Simulation summary

CsLiSO3·2H2O (Cm) / r²SCAN / electron Fröhlich coupling constant 6.01 / Fröhlich polaron coupling constant for holes 11.8 / average longitudinal optical (LO) phonon energy 36 meV